First-principles data

Calculations on an Ge atom occupying an Ru site in amorphous Ru₅₀Zr₅₀ (arithmetic mean over sites) with r2SCAN (remark: not checked against measurements; a learned potential made the glass) yield a substitution energy (against bulk Ge and bulk Ru) of -0.85 eV.

Calculations on the reaction Ru(acac)3* → Ru(acac)2* + acac* on Al-terminated RuAl(100) precovered with 22.3 Ru per nm² (1.61 nm² cell, acac: acetylacetonate) with r2SCAN+rVV10//rev-vdW-DF2 (remark: the same calculation in rev-vdW-DF2 missed its lab check on clean surfaces' barriers; the barrier may be too high, as the path starts above the reactants' lowest state; may include the slab's own magnetism; the search may have missed a lower arrangement of the layer; only an estimate, as no saddle converged) yield an activation barrier from the adsorbed reactant of 0.59 eV and an energy of the transition state relative to the gas-phase reactant of -6.99 eV.

With r2SCAN, we obtain for Cr on Mg's site in MgO (Fm-3m) (net spin 3 μB at charge +1 and 4 μB at charge 0) (remark: such values missed their lab check) an emission width at 0 K (hole capture at charge 0) of 0.74 eV.

Calculations on an O atom (bonded to 3 In; 2.77 Å from the defect) at interstitial H (charge -1; as H on metal; nearest metals In at 1.9 Å, In at 2.0 Å, In at 2.8 Å, In at 3.0 Å and In at 3.3 Å) in glassy In₂O₃ with LAK on r2SCAN geometries (remark: such values missed their lab check; a learned potential made the glass; usually not the lowest form at this charge) yield a quadrupole coupling C_Q of ¹⁷O of 4.25 MHz.

Calculations on CH₃CH₂CH* dissociation to CH₃CH₂C* + H* on the (110) face of Al-terminated D0₂₃ (ZrAl3-type) ZrAl₃ with RPBE//rev-vdW-DF2 (remark: not checked against measurements) yield a reaction energy (each species adsorbed separately) of 0.72 eV.

Calculations on EtOH adsorbed on bare monoclinic ZrO2(001) (coverage 0.93 per nm², reacted: split into C2H5O (on Zr) and H (on O), 1 O-H bond opened) with RPBE-D3//r2SCAN+rVV10 (remark: the surface is metastable, as it has a lower form; other products may be lower) yield a reactive adsorption energy from the gas (negative if exothermic) of -2.17 eV.

With HSE06, we obtain for the Fe_Al defect in rhombohedral LaAlO₃ (R3̄c, No. 167) (μ_tot(q = 0) = 5 μB, μ_tot(q = -1) = 4 μB) (remark: from an extrapolated curve; such barriers missed their lab check, and real ones can be far lower) a classical capture barrier from the configuration-coordinate curves (electron capture at charge 0) of 0.16 eV.

With rev-vdW-DF2, we obtain for HCOOH adsorbed on Ru(0001) precovered with 0.6 cymene per nm² (1.59 nm² cell, cymene: p-cymene) a shortest bond from adsorbate O to surface Ru of 2.18 Å, a longest O-C bond length within the adsorbate of 1.31 Å, a C-H bond length within the adsorbate of 1.10 Å and a O-H bond length within the adsorbate of 1.03 Å.

With DD-RSH-CAM, we obtain for the B_O defect in cubic La₂O₃ (remark: r2SCAN misplaces the host's 4f levels; an unsure finite-size correction; the host's gap may be too wide) a transition level above valence band (+5/+4) of 3.38 eV and a transition level below conduction band (+5/+4) of 2.84 eV.

With r2SCAN on r2SCAN+rVV10 geometries, we obtain for an N atom (bonded to 2 C and W, and to Cu of the surface; one of 2 alike) of intact adsorbed W(NtBu)2(NMe2)2 on clean Cu(111) (areal coverage of 0.67 per square nanometer) a Bader charge of N (ground state) of -1.21 e, a Bader charge of N (with the core hole, counting its charge) of -1.18 e and an adsorbate's gain of Bader electrons with the core hole (which overstates the charge transfer) of 0.62.

With HSE06-D3(BJ)//r2SCAN+rVV10 with a ωB97M-V cluster correction, we obtain for the reaction SiH4(g) + H* → SiH3* + H2(g) (exchange with a surface group; the molecule's Si atom gives one of its own H atoms to the leaving group, and takes the surface's) at a surface Si atom on (112̄0)-oriented 4H-SiC with its surface capped by H atoms (1.07 nm² supercell) (remark: not checked against measurements) an adsorption energy before reaction (negative if bound) of -0.25 eV, a reaction energy (from the separated reactants to the separated products) of 0.18 eV, a reaction energy (from the separated reactants to the adsorbed products, before desorption) of 0.18 eV and a desorption energy of the gaseous product of 0.01 eV.

With r2SCAN, we obtain for an O atom (bonded to 1 In and 3 Zn; 2.99 Å from the defect) at an O vacancy (charge +2; the missing O was bonded to 2 In and 2 Zn; nearest metals Zn at 2.2 Å, In at 2.5 Å, Zn at 2.6 Å, In at 2.6 Å and Zn at 3.3 Å) in amorphous In-Zn-O with In:Zn = 1:2 (remark: such values missed their lab check; a learned potential made the glass) a quadrupole coupling C_Q of ¹⁷O of 2.98 MHz and a field-gradient asymmetry η of 0.54.

Calculations on a Ga atom (neighbours O at 1.83, 1.85, 1.86 and 1.88 Å; nearest metal Zn at 3.01 Å; 6.36 Å from the defect) at an O vacancy holding one H (charge 0; as H on metal; the missing O was bonded to 2 Ga and 2 Zn; nearest metals Zn at 1.8 Å, Ga at 2.1 Å, Zn at 2.6 Å, Ga at 2.8 Å and Zn at 3.1 Å) in amorphous Ga-Zn-O with Ga:Zn = 1:1 with HSE06 on r2SCAN geometries (remark: not checked against measurements; a learned potential made the glass; it may ionize in a larger cell; this method's Ga and In couplings were 30 to 70% too small in two measured radicals; the isotropic part lacks core polarization; this form is never the stable one in HSE06) yield an isotropic ⁶⁹Ga hyperfine coupling of 71.8 MHz, a principal ⁶⁹Ga hyperfine value (smallest in size) of 71.2 MHz, a principal ⁶⁹Ga hyperfine value (middle in size) of 71.9 MHz and a principal ⁶⁹Ga hyperfine value (largest in size) of 72.1 MHz.

With rev-vdW-DF2//r2SCAN+rVV10, we obtain for the etch step (*Ge)3Ge(NH2) + HF(g) → (*Ge)2GeF(NH2) + *GeH (HF breaking the Ge-Ge back bond) on H-terminated Ge(111) with one H per top-layer Ge atom (1.25 nm² surface cell) (remark: not checked against measurements) an adsorption energy before reaction (negative if bound) of -0.64 eV and a reaction energy (from the separated reactants to the product) of 0.48 eV.

Calculations on one impact of a neutral 25 eV H atom on clean Si(100)-p(2×2) (buckled dimers) + 13.5 F/nm² (normal incidence, impact parameters 0.72 Å to F (1.0 Å above the surface) and 1.81 Å to Si (0.2 Å below), slab at 0 K, depth measured from the topmost host atom, positive inward) with r2SCAN molecular dynamics (remark: one trajectory, not a mean) yield a gain in potential energy (at 44.7 fs) of 1.90 eV and a gain in potential energy (at 86 fs) of 1.26 eV.

Calculations on the reaction Zn-O + CH3OH → Zn-OCH3 + H-O of one molecule with one Zn-O bond in Zn₂SiO₄ with an amorphous structure (typical Zn–O bond of 2.11 Å, with 4 O around the attacked Zn and 1 Si plus 3 Zn on the leaving O, at angles of 83°, 85° and 125° to the bond, reactant complex) with r2SCAN+rVV10 (remark: a learned potential made the glass; other bonds change too) yield a Bader charge of the attacked Zn of 1.41 e, a Bader charge of the leaving O of -1.50 e, a Bader charge of the molecule's O of -1.24 e and a Bader charge of the transferred H of 0.67 e.